compound & system & theory & remark & result \\
\hline
clean TiC(100) surface & reaction Hf(NEtMe)4 → C12H31HfN4* + H* (by C-H scission; Hf(NEtMe)4 = tetrakis(ethylmethylamido)hafnium), 1.21 nm² periodic slab model & r2SCAN+rVV10 & crowded by its periodic images & q_Bader of the reacting C atom at the transition state 0.31 e; q_Bader of the reacting H atom at the transition state 0.07 e \\
clean W(110) & reaction [C4H7O]* + Mo(cht)(CO)3 → [C4H7O]Mo(cht)(CO)2* + CO (Mo(cht)(CO)3 = tricarbonyl(cycloheptatriene)molybdenum) at a full inhibitor layer of butanal (bound by butanal → C4H7O* + ½ H2; 4.0 per nm²), 1.48 nm² periodic slab model & rev-vdW-DF2//r2SCAN+rVV10 & not checked against measurements & ΔE, separated reactants → adsorbed products 1.48 eV \\
model Ru native oxide: disordered RuO2 overlayer on Ru(0001), 3.8 OH per nm² & reaction O-H* + Hf(NEtMe)4 → O-Hf(NEtMe)3* + HNEtMe (Hf(NEtMe)4 = tetrakis(ethylmethylamido)hafnium), 1.57 nm² periodic slab model & RPBE//r2SCAN+rVV10 & r2SCAN+rVV10 missed its lab check on barriers; a lower path may exist; a lower, reacted state exists; a structure isn't fully relaxed; includes a change of the surface's moments; includes a rearrangement of the surface; its electronic state is in doubt; one patch of a glass that a learned potential made & E_TS − E_IS, with the adsorbed state as initial state (IS) 0.22 eV \\
bare (001) face of TiSi2 in the C54 structure (Strukturbericht notation) & reaction MoO2Cl2 → MoOCl2* + O* at a full inhibitor layer of ethanol (bound by EtOH → C2H5O* + H*; 5.1 per nm²), 10 Pa gas pressure, 1.57 nm² cell & transition-state theory on optB88-vdW//r2SCAN+rVV10 & not checked against measurements; from a constrained structure, not a true saddle; the inhibitors move aside, over an unknown barrier; the product can fall back, so it assumes a further step that takes 1 s; the slab has a lower form; the top may be a constrained point on the way into the layer; with estimated vibrations & common logarithm of the net per-site reaction rate in s⁻¹ at 250 °C, competition from other reactions ignored -0.2 \\
bare Ru(0001) & reaction imidazole → N2C3H3* + H* (by N-H scission), 1.01 nm² cell, gas at 10 Pa & transition-state theory on r2SCAN+rVV10 & this method missed its lab check on sticking probabilities; assumes that the H is carried off; with estimated vibrations & common logarithm of the net per-site reaction rate in s⁻¹ at 150 °C, competition from other reactions ignored 4.5; common logarithm of the net per-site reaction rate in s⁻¹ at 250 °C, competition from other reactions ignored 4.4; common logarithm of the net per-site reaction rate in s⁻¹ at 350 °C, competition from other reactions ignored 4.4; common logarithm of the net per-site reaction rate in s⁻¹ at 450 °C, competition from other reactions ignored 4.4 \\
aminated m-HfO2(001) (3.8 μ-NH2 and 3.8 μ-OH per nm²) & reaction Ru(EtCp)2 → Ru(EtCp)* + EtCp* (Ru(EtCp)2 = bis(ethylcyclopentadienyl)ruthenium), 1.06 nm² periodic slab model & optB88-vdW//r2SCAN+rVV10 & not checked against measurements; the slab has a lower form & reaction energy before product desorption, relative to the separated reactants, with the surface annealed 1.73 eV \\
bare Cu(111) & dicobalt hexacarbonyl tert-butylacetylene adsorbed on a full inhibitor layer of aniline (bound by aniline → C6H6N* + ½ H2; 5.4 per nm²), 1.48 nm² cell & optB88-vdW//r2SCAN+rVV10 & not checked against measurements & adsorption energy for molecular (undissociated) adsorption, negative if favourable -0.89 eV \\
clean TiN(100) surface & reaction [C6H6N]* + InMe3 → Me* + [C6H6N]InMe2* (InMe3 = trimethylindium) at a full inhibitor layer of aniline (bound by aniline → C6H6N* + ½ H2; 4.5 per nm²), less one molecule per cell,, 1.78 nm² periodic slab model & rev-vdW-DF2//r2SCAN+rVV10 & not checked against measurements & E_TS − E(separated reactants) 0.41 eV; E_TS − E_IS, with the adsorbed state as initial state (IS) 1.22 eV; ΔE, separated reactants → adsorbed products -0.28 eV \\
Si0.5Ge0.5(100)(2×1) at 1 ML H coverage (one H on each dimer atom) & reaction Ge-H* + GeCl4 → Ge-GeCl3* + HCl, 1.22 nm² periodic slab model & HSE06-D3(BJ)//r2SCAN+rVV10 & not checked against measurements; one random arrangement of the alloy & reaction energy from the separated reactants to the separated products -0.68 eV \\
a-Al2O3 with an OH site density of 7.2 sites/nm² & reaction O-H* + MoF6 → O-MoF5* + HF at a full inhibitor layer of butylphosphonic acid (bound by BuPO3H2 + OH* → PC4H10O3* + H2O; 5.4 per nm²), 10 Pa gas pressure, 1.11 nm² cell & transition-state theory on optB88-vdW//r2SCAN+rVV10 & not checked against measurements; from a constrained structure, not a true saddle; one patch of a glass that a learned potential made; the reference layer relaxed to a lower form; the slab has a lower form; with estimated vibrations & log10(k/s⁻¹) from the adsorbed state at 400 °C -29.1 \\
β-Si3N4(0001) with surface group densities of 6.0 nm⁻² (OH) and 6.0 nm⁻² (NH) & reaction Mo(PhEt)2 → Mo(PhEt)* + PhEt (Mo(PhEt)2 = bis(ethylbenzene)molybdenum), 1.50 nm² periodic slab model & r2SCAN+rVV10 & this method missed its lab check on barriers; a higher saddle may lie on the way; a lower path may exist; the slab has a lower form & E_TS − E_IS, with the adsorbed state as initial state (IS) 2.20 eV; E_TS − E(separated reactants) 1.27 eV \\
bare Mo(110) & reaction InCp → C5H4In* + H* (by C-H scission; InCp = (cyclopentadienyl)indium) at a full inhibitor layer of (dimethylamino)trimethylsilane (bound by SiMe3(NMe2) → SiC5H14N* + ½ H2; 2.0 per nm²), 1.54 nm² cell & rev-vdW-DF2//r2SCAN+rVV10 & not checked against measurements; a higher saddle may lie on the way; the inhibitors move aside, over an unknown barrier; the top may be a constrained point on the way into the layer & E_TS − E(separated reactants) 0.10 eV; change in transition-state energy due to the inhibitor (inhibited − uninhibited, most favorable site on each) 2.10 eV \\